Formula, Space group, Functional, Remark, Energy of mixing from Ba5Nb4O15 and Sr5Nb4O15 in the P-3m1 structure [meV/atom]
Ba3Sr2Nb4O15, P3m1, MACE-MPA-0 (machine-learned potential), doubtful: the cell and its end members may not have kept one structure, 10.66